Computed values

| Crystal | Symmetry | Case | Functional | Remark | Result |
|---|---|---|---|---|---|
| Mn$_{4}$Sn$_{4}$Y$_{3}$ | Immm, orthorhombic | - | PET-OMat-S (machine-learned potential) | - | mean atomic volume 22.0 A^3/atom |
| Au$_{4}$Cu$_{4}$In | I4/m, tetragonal | - | DFT-PBEsol | - | E$_{f}$ -0.03 eV per atom |
| Te$_{4}$Ti$_{5}$ | I4/m, tetragonal | - | PBEsol+DMFT | - | largest persistent d-electron local moment in the paramagnet 0.243 μ_B; max. d-shell μ$_{inst}$ 1.705 μ_B; quasiparticle mass renormalisation 1.295 |
| Si$_{5}$Sn$_{2}$ | P1, triclinic | point defect Al$_\text{Si}$ (site 10 of 10), 1 in 20 | DFT-PBEsol | - | substitution energy 0.31 eV |
| SrInSn4 | Immm | (010) surface, 7.0 Å film | DFT-HSE06 | - | density of states N(E) averaged over approximately E$_{F}$ ± 0.2 eV 0.342 states/eV per atom |
| In$_{3}$Te$_{3}$Y$_{10}$ | P$\bar{6}$2m, hexagonal | point defect V$_\text{Te}^{0}$, 32-atom cell, from the pure elements | r2SCAN+SOC | doubtful: it includes the strain energy of another functional's geometry | formation energy 4.31 eV |
| PbCdSnSe3 | C2 | - | DFT (LDA) | - | mean atomic volume 25.4 A^3/atom |
| BiTaO4 | P-1 | Ru substituting for Bi (site 2 of 2), 1 in 4 | DFT-PBEsol | - | total magnetic moment per cell 3 μ_B; largest atomic spin magnetic moment 1.750 μ_B |
| CdIn7Se8 | Pm | middle pair | r2SCAN+D3(BJ) | - | d$_{min}$(Cd–Cd) 4.068 Å |
| Cu8SnGe | P422 | - | PET-OMAD-S (machine-learned potential) | - | E$_{f}$ 0.13 eV per atom |
| Al$_{3}$Pt$_{2}$Ru$_{2}$Ti | P4mm, tetragonal | - | DFT-PBEsol | - | mean atomic volume 14.0 A^3/atom |
| Co$_{2}$V$_{2}$Zn | P4/mbm, tetragonal | - | DFT-r2SCAN | - | unit-cell parameter a 6.714 Å; cell parameter along the c axis 2.689 Å |
| Al$_{3}$FeMn$_{2}$ | P4/mmm, tetragonal | point defect Tl$_\text{Al}$ (13-fold site), 1 in 12 | DFT-r2SCAN | - | density of states N(E) averaged over approximately E$_{F}$ ± 0.4 eV 0.648 states/eV per atom; electron spin polarization in an energy window around E$_{F}$ -31.91 %; total magnetic moment per cell 25.79 μ_B; largest atomic spin magnetic moment 3.423 μ_B |
| In3GaAl2N6 | C2 | Cd substituting for Al, 1 in 8 | DFT-PBEsol | - | computed largest energy gap near the Fermi level 0.735 eV; computed E$_{gap}$ (HOMO-LUMO) 0.000 eV |
| Al$_{4}$PtRu$_{3}$ | R$\bar{3}$m, rhombohedral | (11$\bar{2}$0) slab, 6.3 Å film | r2SCAN+SOC | doubtful: it includes the strain energy of another functional's geometry | γ$_{surf}$ 2.42 J/m^2 |
| O$_{5}$Sc$_{4}$ | I4/m, tetragonal | point defect H$_\text{i}^{0}$, 36-atom cell | SOGGA11 | - | density of states N(E) averaged over approximately E$_{F}$ ± 0.4 eV 0.297 states/eV per atom |
| CdCl$_{3}$FRb$_{2}$ | Immm, orthorhombic | point defect Na$_\text{Rb}$, 1 in 10 | DFT-HSE06 | doubtful: it includes the strain energy of another functional's geometry | substitution energy 0.74 eV |
| BaNi$_{3}$ | R$\bar{3}$m, rhombohedral | (11$\bar{2}$0) slab, 4.1 Å film | DFT-r2SCAN | - | average nearest-neighbor distance ⟨d$_{NN}$⟩ 2.455 Å; vertical distance between the film's topmost and bottommost nuclei 2.559 Å; minimum interatomic distance 2.287 Å |
| CaNiIn4 | Cmcm | (110) surface, 4.2 Å film | DFT-PBEsol | - | computed band gap 0.00 eV |
| ThSi2-type YSi2 | I41/amd | (110) surface, 11.1 Å film | DFT-r2SCAN | - | γ$_{surf}$ 0.75 J/m^2 |
| CaCu$_{6}$Sb$_{4}$ | P3, trigonal | point defect V$_\text{Sb}^{0}$ (7-fold site), 33-atom cell | DFT-r2SCAN | - | density of states N(E) averaged over approximately E$_{F}$ ± 0.4 eV 0.312 states/eV per atom |
| La2Pd4InGe3 | P-4m2 | neutral Pd-on-Ge antisite (4-fold site), 30-atom cell | DFT-PBEsol | - | density of states N(E) averaged over approximately E$_{F}$ ± 0.4 eV 0.636 states/eV per atom |
| Co$_{3}$Fe$_{2}$Ir$_{7}$ | Cmmm, orthorhombic | - | PET-OMat-S (machine-learned potential) | - | speed of sound (shear waves, polycrystal) 2.856 km s⁻¹; elastic-constant Debye temperature T$_{D}$ 398.4 K |
| H$_{2}$O$_{6}$P$_{2}$Zr | P$\bar{3}$, trigonal | 2D slab, 1 layer | rVV10 | - | IP 6.88 eV |